Calculated properties

v2-sregTM gives SrPd₂Al(010) surface (space group No. 59) (film 13.7 angstroms in thickness) (remark: doubtful) a DOS within ~0.2 eV of EF of 0.384 states/eV per atom.